First-principles data

| compound | space group | method | remark | result |
|---|---|---|---|---|
| In2Ga2SSe3 | P3m1 | PBE+D3(BJ) | - | volume 26 Å³ per atom |
| YGaAl2N4 | Pmmm | AM05 | doubtful | hole mass (harmonic mean over directions) 0.694 m_e |
| WHfSe4 | Pmn2_1 | rev-vdW-DF2 | - | density 8.389 g/cm³; mean distance to the nearest neighbour 2.591 Å; lattice constant a 3.502 Å; lattice constant b 6.074 Å; lattice constant c 12.62 Å; mean distance from the Hf site to its 6 nearest neighbours 2.645 Å |
| TaV3O8 | Amm2 | DFT (PBEsol) | - | energy of formation -2.4 eV per atom |